Q: What does BLYP give for tetragonal BaSrCa₂Bi₂O [I4mm] (remark: doubtful)?
A: The mean electronic relative permittivity is 10.86 and the long-wavelength refractive index (mean over directions) is 3.295.